Computed values

According to hybrid DFT (HSE06), YBO3 (No. 63) has a lattice thermal conductivity in its best direction at 300 K by the Boltzmann equation in HSE06 of 9.23 W/(m K).
At the hybrid DFT (HSE06) level, InCuTeS (No. 24) shows a lattice thermal conductivity in its best direction at 300 K by the Boltzmann equation in HSE06 of 4.92 W/(m K).
According to hybrid DFT (HSE06), Cd2PbO4 (No. 74) has a lattice thermal conductivity in its best direction at 300 K by the Boltzmann equation in HSE06 of 10.67 W/(m K).
According to hybrid DFT (HSE06), Sc2Se3 (Fddd) has a lattice thermal conductivity in its best direction at 300 K by the Boltzmann equation in HSE06 of 4.19 W/(m K).